First-principles data

monoclinic HfO2, Cu-C pair (Cu(i)–C(O)) | PBE0 (remark: C_O–Cu_i(+7) may not be converged; the host may rearrange around C_O(+6); C_O(+6) may not be converged; a level of C_O–Cu_i may be missing) | binding energy (positive if they attract) (C_O(+6) + Cu_i(+1) → C_O–Cu_i(+7)) -0.35 eV
m-ZrO2, N-C pair (N(O)–C(O)) | DFT-r2SCAN (remark: C_O–N_O(+7) may not be converged; C_O(+6) may not be converged; a level of C_O–N_O may be missing) | binding energy (positive if they attract) (C_O(+6) + N_O(+1) → C_O–N_O(+7)) 0.39 eV
α-quartz SiO2, Mg-Ga pair (Mg(Si)–Ga(Si)) | PBE0 | binding energy (positive if they attract) (Ga_Si(-1) + Mg_Si(-1) → Ga_Si–Mg_Si(-2)) -0.18 eV